antiperovskite Sr3SnO (Pm-3m), Ag substituting for Sr, 1 in 24 | TM (remark: doubtful: it includes the strain energy of another functional's geometry) | substitution energy: 2.02 eV
Zr₄RhCu₃ (#166), Au_{Rh}, 1 in 4 | r2SCAN+SOC | substitution energy: 0.77 eV
In4Al4As5Sb3 (Cm), S substituting for As (site 3 of 5), 1 in 10 | r2SCAN (remark: doubtful) | substitution energy: 0.00 eV
In₅Al₃P₇As (#160), Si_{P} (site 6 of 7), 1 in 28 | r2SCAN | substitution energy: 1.82 eV